First-principles data

crystal  symmetry  method  result
K<sub>3</sub>GaO<sub>3</sub>  C2/m  an optimally tuned hybrid (PBE-based)  tuned short-range exact-exchange mixing parameter 28.2 %; second central moment of the Wannier function used in the tuning procedure 1.74 Å²
ZnGeAsP  Cc  hybrid DFT (HSE06)  calculated E<sub>g</sub> (direct) 1.63 eV; calculated band gap in the presence of spin-orbit coupling 1.57 eV; calculated density 4.73 g/cm^3; signed distance to the hull of all other phases (positive above) 3 meV/atom